Q: What does PBEsol+D3 give for the silver phosphide Ag3P11 in Cm, monoclinic?
A: The calculated band gap is 0.77 eV.

Task: estimate the hybrid DFT (HSE06) result for Lu3AlO6 in Cmc21.
Answer: calculated band gap 5.72 eV

Q: What does BLYP give for C3 N6 Sc1 Y1 in Cm, monoclinic?
A: The calculated band gap is 2.03 eV.

Q: What does DFT (r2SCAN) give for Fe1 Ge1 O1 S1 in P4/nmm, tetragonal?
A: The calculated band gap is 0.00 eV.

Q: What does hybrid DFT (HSE06) give for MnNi3 in I4/mmm?
A: The calculated band gap is 0.00 eV.
Experimentally, MnNi3 (ordered fcc, Pm-3m) has a band gap of 0 eV (metallic, no gap).

Q: What does r2SCAN+D4 give for AgAl3P2Se2 in P-4m2 (on the lattice of AgAl3As2Se2)?
A: The calculated band gap is 1.75 eV.

Task: estimate the hybrid DFT (HSE06) result for Al2 Co1 O8 S1 in Cmmm, orthorhombic ((001) in-plane biaxial strain of -1.6%).
Answer: calculated band gap 1.78 eV

Task: estimate the DFT-PBEsol result for CoPt2Cu2 in P-3m1 (+1.2% uniaxial strain along [0001]).
Answer: calculated band gap 0.00 eV

Task: estimate the HISS result for AgCu4Mg3Zn intermetallic in Fmm2, orthorhombic.
Answer: calculated band gap 0.00 eV

Q: What does DFT (r2SCAN) give for CoPd3Pt3 intermetallic in R3m, rhombohedral (alternating spin-up and spin-down (0001) planes)?
A: The calculated band gap is 0.00 eV.

Q: What does hybrid DFT (HSE06) give for ordered PbS0.25Se0.25Te0.5 in Imma, orthorhombic (under +3% shear between [010] and [001])?
A: The calculated band gap is 0.85 eV.

Task: estimate the GW (G₀W₀@PBE) result for ordered Hf0.75Zr0.25O2 in P-4m2, tetragonal.
Answer: calculated band gap 6.08 eV

Task: estimate the optPBE-vdW result for the lanthanum tungsten oxide LaWO4 in I41/a, tetragonal.
Answer: calculated band gap 0.00 eV

Q: What does DFT (r2SCAN) give for Ag2 C1 O3 in P21/m, monoclinic?
A: The calculated band gap is 0.80 eV.
In experiments on it, the band gap is 2.5 eV (monoclinic).

Q: What does HSE06+D3(BJ) give for Nb1 S4 Se2 Sn2 in C2/m, monoclinic ((001) in-plane biaxial strain of +0.75%)?
A: The calculated band gap is 0.00 eV.

Q: What does r2SCAN+rVV10 give for ordered Sc0.25Ga0.25Al0.5N in P1, triclinic?
A: The calculated band gap is 3.68 eV.